Crystal; Symmetry; System; Method; Remark; Change in relaxed work of separation per Sn atom (bulk-to-surface segregation energy, negative if embrittling) [eV]; Relative change in relaxed work of separation with respect to the pure crystal [%]; Relaxed work of separation W_sep (both surfaces combined) [J/m^2]
CoSi2; Fm-3m; cleavage through a sheet of Sn on Si sites in the (111) plane, fluorite-type structure, 2.05 Sn per nm² or 1 per 4 primitive cells of the plane, neutral cell, cut between atomic planes 1.53 Å apart, with Si outermost on both sides; DFT-r2SCAN; not checked against measurements; -1.84; -18.0; 2.75